Calculations on AlI3 adsorbed on Al-terminated Al3Ta(110) precovered with 3.6 N(CH3)2 per nm² (1.4 nm² cell) with rev-vdW-DF2 (remark: the layer rearranges into a higher form than its reference, and a lower one may exist; it may split as it lands) yield a shortest interfacial Al–Ta bond, adsorbate Al to surface Ta of 2.67 angstrom, a shortest bond between an Al atom of the adsorbate and an Al atom of the surface of 2.88 angstrom, a shortest interfacial I–Al bond, adsorbate I to surface Al of 2.88 angstrom and a length of the longest Al-I bond within the adsorbed species of 2.81 angstrom.